Simulation summary

ordered Al0.25In0.25Ga0.5Sb (#6), +0.8% (001) biaxial strain by PBE → strain energy Es 0.948 meV atom⁻¹
ordered GeS0.125Se0.5Te0.375 (#6), +4.5% [010] uniaxial strain, lateral dimensions fixed by rev-vdW-DF2 → me* 0.34 m_0
epsilon-indium monoselenide (#187) by r2SCAN (remark: doubtful: it includes the strain energy of another functional's geometry) → enthalpy of formation -0.7 eV atom⁻¹; vs expt.: InSe (phase not stated): formation enthalpy -120 kJ/mol
VNbCN (R3m), -1.6% biaxial strain in the (0001) plane by r2SCAN → V/N 10 Å^3/atom
PbZnTe2 (R-3m) by SCAN → N(E) within ~0.2 eV of EF 0.154 states/eV per atom, mean carrier speed at the Fermi energy 5.905 10⁵ m/s
ordered WSe1.5Te0.5 (#31) by HSE06@PBE → calculated Eg 1.2 eV
Hf4Al2CN (#164), under biaxial strain of -2.4% in the (0001) plane, other dimensions fixed by PW91 → calculated Eg 0.0 eV
silver lead pyrophosphate (#2), uniaxially strained by -2% along [100] by PBEsol → maximum distance from O to its first-shell neighbors 1.634 Å
ZrSnS4 (#164) by PBE+D3(BJ) → crystal density 4.223 g/cm^3, average nearest-neighbor distance 2.569 Å, cell parameter a 3.651 Å, lattice parameter c 11.52 Å, average nearest-neighbor distance at the 6-coordinate Zr site 2.561 Å
V6AuSi (#200) by PBE → N(E) within ~0.2 eV of EF 1.535 states/eV per atom, degree of spin polarisation around EF -1.24 %, maximum local spin moment 0.276 Bohr magnetons
Ru3PtRh2 (#156), -3% (0001) biaxial strain by SCAN → total DOS at the Fermi energy 1.088 states/eV per atom
ZrS2, sheet, on the lattice of ZrSe2 by PBEsol → conduction band minimum below the vacuum level 5.2 eV